DFT results

According to RPBE on rescaled r2SCAN geometries, decohesion at a (100) layer of iridium atoms substituting for titanium in TiN (space group #225) (Ir coverage 2.79 nm⁻², i.e. 1 per 4 surface primitive cells, neutral supercell, 2.12 Å interplanar spacing at the cut, both fracture faces terminated by Ti and N) (remark: not checked against measurements; may be of another magnetic state; may depend on the slab's thickness) has a change in the relaxed work of separation per Ir atom (its segregation energy from the crystal to the new surface, negative if it embrittles) of -1.22 eV, a relative change in the relaxed work of separation (from the pure crystal's) of -26.2 % and a relaxed work of separation (both faces together) of 1.508 J/m².